Calculated properties

According to DFT (r2SCAN), the Σ13(431) symmetric tilt boundary about [-111] in face-centered cubic gold has a minimum Au–Au separation of 2.67 Å.